DFT results

Ba1 Bi1 O6 Pd1 in #149 | DFT (r2SCAN) | density: 6.208 g/cm³ | mean distance to the nearest neighbour: 2.071 Å | lattice constant a: 5.412 Å | lattice constant c: 5.787 Å | mean distance from the Pd site to its 6 nearest neighbours: 1.976 Å
In4N3P in Cm | DFT (r2SCAN) | density: 6.182 g/cm³ | mean distance to the nearest neighbour: 2.224 Å | lattice constant a: 13.62 Å | lattice constant b: 3.701 Å | lattice constant c: 6.393 Å | β of the conventional cell: 117.5 °
Cu2 Ge1 Hg1 S2 Se1 Te1 in #8 | DFT (r2SCAN) | density: 6.107 g/cm³ | mean distance to the nearest neighbour: 2.385 Å | lattice constant a: 8.166 Å | lattice constant b: 8.110 Å | lattice constant c: 6.808 Å | β of the conventional cell: 126.0 °
Ge3 Pb1 in #160 | DFT (r2SCAN) | density: 6.479 g/cm³ | mean distance to the nearest neighbour: 2.553 Å | lattice constant a: 4.235 Å | lattice constant c: 42.07 Å | mean distance from the Pb site to its 4 nearest neighbours: 2.683 Å
Al1 Lu1 S4 Zn1 in #82 | DFT (PBEsol) | density: 4.488 g/cm³ | mean distance to the nearest neighbour: 2.313 Å | lattice constant a: 6.135 Å | lattice constant c: 7.776 Å | mean distance from the S site to its 3 nearest neighbours: 2.396 Å
Ga1 In1 Mg1 O4 in #160 | DFT (r2SCAN) | density: 5.577 g/cm³ | mean distance to the nearest neighbour: 1.983 Å | lattice constant a: 3.337 Å | lattice constant c: 25.28 Å | mean distance from the Mg site to its 4 nearest neighbours: 1.980 Å
SrPt2SbGe in P4/nmm | DFT (r2SCAN) | density: 10.36 g/cm³ | mean distance to the nearest neighbour: 2.718 Å | lattice constant a: 4.618 Å | lattice constant c: 10.10 Å | mean distance from the Sb site to its 4 nearest neighbours: 2.728 Å
Na1 P3 in #12 | DFT (PBEsol) | density: 1.636 g/cm³ | mean distance to the nearest neighbour: 2.237 Å | lattice constant a: 9.457 Å | lattice constant b: 4.526 Å | mean distance from the P site to its first shell of neighbours: 1.985 Å
Ca2 Ge1 Te4 in #11 | DFT (r2SCAN) | density: 4.783 g/cm³ | mean distance to the nearest neighbour: 2.760 Å | lattice constant a: 7.370 Å | lattice constant b: 7.670 Å | lattice constant c: 8.505 Å | β of the conventional cell: 106.7 °
AuCuSO in R3m | DFT (PBEsol) | density: 7.424 g/cm³ | mean distance to the nearest neighbour: 1.993 Å | lattice constant a: 3.651 Å | lattice constant c: 17.93 Å | mean distance from the Au site to its 3 nearest neighbours: 2.311 Å
Bi4 S1 Se1 Te4 in #160 | r2SCAN+rVV10 | density: 7.476 g/cm³ | mean distance to the nearest neighbour: 3.025 Å | lattice constant a: 4.288 Å | lattice constant c: 60.97 Å | mean distance from the Bi site to its 6 nearest neighbours: 3.066 Å
Ni1 Pt2 Ti3 in #160 | DFT (r2SCAN) | density: 9.252 g/cm³ | mean distance to the nearest neighbour: 2.510 Å | lattice constant a: 4.157 Å | lattice constant c: 21.31 Å | mean distance from the Ti site to its first shell of neighbours: 2.785 Å
hafnium germanate in #115 | DFT (r2SCAN) | density: 8.329 g/cm³ | mean distance to the nearest neighbour: 1.931 Å | lattice constant a: 3.414 Å | lattice constant c: 5.390 Å | mean distance from the Ge site to its 4 nearest neighbours: 1.902 Å
As7 Lu2 Sb1 Sc6 in #44 | DFT (r2SCAN) | density: 6.025 g/cm³ | mean distance to the nearest neighbour: 2.751 Å | lattice constant a: 7.917 Å | lattice constant b: 11.16 Å | lattice constant c: 7.901 Å | mean distance from the Lu site to its 6 nearest neighbours: 2.828 Å
PbZn2O3 in Immm | DFT (PBEsol) | density: 8.536 g/cm³ | mean distance to the nearest neighbour: 2.122 Å | lattice constant a: 3.355 Å | lattice constant b: 4.244 Å | lattice constant c: 10.55 Å | mean distance from the Pb site to its 8 nearest neighbours: 2.707 Å
Hf2PtTe6 in R-3 | r2SCAN+D3(BJ) | density: 8.101 g/cm³ | mean distance to the nearest neighbour: 2.769 Å | lattice constant a: 6.785 Å | lattice constant c: 20.32 Å | mean distance from the Te site to its 3 nearest neighbours: 2.826 Å
Cr1 Mg1 O6 Pb1 Zn1 in #146 | DFT (r2SCAN) | density: 6.181 g/cm³ | mean distance to the nearest neighbour: 1.878 Å | lattice constant a: 5.425 Å | lattice constant c: 14.07 Å | mean distance from the Cr site to its 6 nearest neighbours: 1.888 Å
Co1 Ni1 Pt6 in #139 | DFT (r2SCAN) | density: 18.64 g/cm³ | mean distance to the nearest neighbour: 2.650 Å | lattice constant a: 3.876 Å | lattice constant c: 15.28 Å | mean distance from the Co site to its 12 nearest neighbours: 2.660 Å
Co1 Si1 Zr1 in #186 | DFT (r2SCAN) | density: 6.575 g/cm³ | mean distance to the nearest neighbour: 2.441 Å | lattice constant a: 3.981 Å | lattice constant c: 6.560 Å | mean distance from the Co site to its 7 nearest neighbours: 2.536 Å
Ga4 Pd2 Sc3 in #174 | DFT (r2SCAN) | density: 6.668 g/cm³ | mean distance to the nearest neighbour: 2.664 Å | lattice constant a: 7.147 Å | lattice constant c: 3.527 Å | mean distance from the Ga site to its first shell of neighbours: 2.696 Å
L12 CoPt$_{3}$, +0.5% strain applied along the [001] axis | DFT (PBEsol) | density: 19.04 g/cm³ | mean distance to the nearest neighbour: 2.702 Å | shortest distance from Co to its first shell of neighbours: 2.702 Å | longest distance from Co to its first shell of neighbours: 2.711 Å | mean transverse strain: -0.173 %
Co2PtSiO4 in Fmm2 | hybrid DFT (HSE06) | density: 6.890 g/cm³ | mean distance to the nearest neighbour: 1.791 Å | lattice constant a: 6.425 Å | lattice constant b: 6.747 Å | lattice constant c: 9.007 Å | mean distance from the Pt site to its 2 nearest neighbours: 2.016 Å
As3 Ga2 In3 P2 in #160 | DFT (r2SCAN) | density: 5.093 g/cm³ | mean distance to the nearest neighbour: 2.500 Å | lattice constant a: 4.135 Å | lattice constant c: 50.90 Å | mean distance from the As site to its 4 nearest neighbours: 2.547 Å
Co2 La6 Pd1 in #163 | DFT (r2SCAN) | density: 5.917 g/cm³ | mean distance to the nearest neighbour: 2.776 Å | lattice constant a: 7.133 Å | lattice constant c: 13.47 Å
CoRu6Cu5 in Immm | DFT (r2SCAN) | density: 10.84 g/cm³ | mean distance to the nearest neighbour: 2.540 Å | lattice constant a: 3.595 Å | lattice constant b: 7.732 Å | lattice constant c: 10.84 Å | mean distance from the Ru site to its 12 nearest neighbours: 2.612 Å
Hf2ReMn3 in R-3m | DFT (r2SCAN) | density: 12.82 g/cm³ | mean distance to the nearest neighbour: 2.646 Å | lattice constant a: 5.113 Å | lattice constant c: 12.15 Å | mean distance from the Re site to its 6 nearest neighbours: 2.506 Å
Hf5 N3 Tl2 in #166 | DFT (r2SCAN) | density: 14.18 g/cm³ | mean distance to the nearest neighbour: 2.418 Å | lattice constant a: 3.222 Å | lattice constant c: 52.51 Å | mean distance from the Tl site to its 12 nearest neighbours: 3.156 Å
Li5AgCu in Imm2 | DFT (PBEsol) | density: 3.191 g/cm³ | mean distance to the nearest neighbour: 2.655 Å | lattice constant a: 2.759 Å | lattice constant b: 3.970 Å | lattice constant c: 19.58 Å | mean distance from the Li site to its 12 nearest neighbours: 2.803 Å
C20 Cl14 N4 in #2, pressurized to 3 GPa | r2SCAN+D3(BJ) | density: 2.368 g/cm³ | mean distance to the nearest neighbour: 1.488 Å | mean distance from the Cl site to its first shell of neighbours: 1.693 Å
Bi1 Cu1 Sb1 Sn1 in #6 | DFT (PBEsol) | density: 7.062 g/cm³ | mean distance to the nearest neighbour: 2.624 Å | lattice constant a: 7.445 Å | lattice constant b: 4.322 Å | lattice constant c: 7.497 Å | β of the conventional cell: 90.17 °
TiMo4Cu in F-43m | DFT (PBEsol) | density: 8.597 g/cm³ | mean distance to the nearest neighbour: 2.707 Å | lattice constant a: 7.260 Å | mean distance from the Mo site to its 6 nearest neighbours: 2.567 Å
ZrAlFe2Ir2Ga2 in P-4m2 | DFT (PBEsol) | density: 11.47 g/cm³ | mean distance to the nearest neighbour: 2.581 Å | lattice constant a: 4.243 Å | lattice constant c: 6.062 Å | mean distance from the Al site to its 8 nearest neighbours: 2.554 Å